In2SbAsSeTe5 (space group Pm), -2% biaxial strain in the (001) plane
functional: PBE+D3(BJ)
d_max from Te to its first coordination shell: 3.090 angstrom
lattice strain perpendicular to the (001) planes: 2.488 %